| formula | space group | case | theory | lattice thermal conductivity κ_L [W/mK] | κ_L (isotopically pure) [W/mK] | lattice thermal conductivity including grain-boundary scattering (100 nm grains) [W/mK] | lattice contribution to the thermal diffusivity [mm²/s] | volumetric heat capacity at constant volume [MJ/(m³ K)] | heat-capacity-weighted anharmonic phonon linewidth as a percentage of frequency |
|---|---|---|---|---|---|---|---|---|---|
| CoNi2TeO6 | R3, no. 146 | at 300 K | r²SCAN+U | 11 | 11 | 6.1 | 3.7 | 2.97 | 1.4 |